First-principles data

TaTcIrAl (space group F-43m), (110) surface, 13.1 Å film; rev-vdW-DF2; N(E) within ~0.2 eV of EF: 0.410 states/eV per atom